DFT results

## Na5LuW4O16 in #12
LDA results
electronic permittivity: 3.11
lowest optical vibration at Γ: 51 cm⁻¹
highest vibration at Γ, with the longitudinal shift: 998 cm⁻¹

## delafossite CuScO2 in R-3m
r²SCAN results
electronic permittivity: 5.51
lowest optical vibration: 138 cm⁻¹
highest vibration at Γ, with the longitudinal shift: 747 cm⁻¹
largest principal refractive index: 2.41
largest principal Born charge of Sc: 4.32 e

## Li2HgSnSe4 in #121
r²SCAN results
electronic permittivity: 6.42
lowest optical vibration: 40 cm⁻¹
highest vibration at Γ, with the longitudinal shift: 364 cm⁻¹
largest principal refractive index: 2.60
mean Born charge of Sn: 2.98 e

## orthorhombic LaScO3
r²SCAN results
electronic permittivity: 4.63
lowest optical vibration at Γ: 92 cm⁻¹
highest vibration at Γ, with the longitudinal shift: 669 cm⁻¹
mean frequency of the polar vibrations: 178 cm⁻¹

## Li2ZnF4 in #12
r²SCAN results
electronic permittivity: 2.00

## AgI in #160
r²SCAN results
electronic permittivity: 6.07
lowest optical vibration at Γ: 29 cm⁻¹
highest vibration at Γ, with the longitudinal shift: 119 cm⁻¹
mean frequency of the polar vibrations: 63 cm⁻¹
measured: AgI (zinc blende, F-43m): electronic permittivity = 4.72

## BiSeI in Pnma
r²SCAN results
electronic permittivity: 8.34

## tetragonal TlS in I4/mcm
r²SCAN results
electronic permittivity: 8.53

## SrZn2As2 in P-3m1
r²SCAN results
electronic permittivity: 10.78
lowest optical vibration: 66 cm⁻¹
highest vibration at Γ, with the longitudinal shift: 228 cm⁻¹
frequency of Sr in step with its own copies: 117 cm⁻¹

## RhReAs2Te2 in #18
r²SCAN results
electronic permittivity: 23.31

## KNaB2O4 in #148
r²SCAN results
electronic permittivity: 2.34
lowest optical vibration: 44 cm⁻¹
highest vibration at Γ, with the longitudinal shift: 1560 cm⁻¹

## GaS in C2/m
r²SCAN results
electronic permittivity: 6.03
measured: GaS (hexagonal, P63/mmc): electronic permittivity = 6.7 (in the basal plane)

## KAu2P in #129
r²SCAN results
electronic permittivity: 12.77

## LiTlCdO3 in #12
r²SCAN results
electronic permittivity: 5.43
lowest optical vibration: 35 cm⁻¹
highest vibration at Γ, with the longitudinal shift: 505 cm⁻¹
frequency of Li in step with its own copies: 231 cm⁻¹

## Cs2Pt in #194
r²SCAN results
electronic permittivity: 6.23
lowest optical vibration at Γ: 23 cm⁻¹
highest vibration at Γ, with the longitudinal shift: 86 cm⁻¹
mean frequency of the polar vibrations: 28 cm⁻¹

## CaMgP2Se6 in #146
r²SCAN results
electronic permittivity: 5.71